We ran PBEsol on a (001)-oriented slab of lanthanum palladium germanide (LaPdGe2) (with a thickness of about 9 Å) and found that its density of states within about 0.2 eV of the Fermi energy is 0.515 states/eV per atom.

We ran PBEsol on Zn substituting for In in In2Si2O7 (C2/m) (1 in 6) (remark: doubtful: the moment doesn't fit the electron count, so bands are partly filled on this k-mesh) and found that its total magnetization of the cell is 0.867 μ_B and its highest spin moment of any atom is 0.109 μ_B.

When manganese lithium cobalt silicide (Mn4LiCo7Si4) (Amm2) (intermediate pair configuration) is calculated with SevenNet-0 (machine-learned potential), the pair interaction energy (negative = attractive) is 0.102 eV.

We ran MACE-MPA-0 (machine-learned potential) on intermetallic Fe6Pt2PdNi (P4mm) and found that its formation energy per atom is -0.08 eV per atom.

We ran PBEsol on calcium lanthanum selenide (CaLaSe2) (P4/mmm) and found that its elastic stiffness coefficient c33 is 155.2 GPa, its elastic stiffness coefficient c44 is 22.34 GPa and its Hill-averaged Poisson ratio is 0.268.

When the (100) face of intermetallic NiAg2Zn5 (I4/mmm) (d_slab = 10.0 Å) is calculated with HSE06 (remark: doubtful: it includes the strain energy of another functional's geometry), the surface energy is 1.02 J/m^2.

We ran WC on Ca_{Pd}^0 in calcium palladium silicide (Ca2Pd3Si) (R-3m) (cell size N_atoms = 24) and found that its density of states within about 0.4 eV of the Fermi energy is 0.420 states/eV per atom.

We ran SCAN on intermetallic Nb2Ta2VAl (C2/m) (remark: doubtful: it includes the strain energy of another functional's geometry) and found that its mixing energy relative to Nb2V3Al and Nb2Ta3Al in the R-3m structure is -7.674 meV atom⁻¹.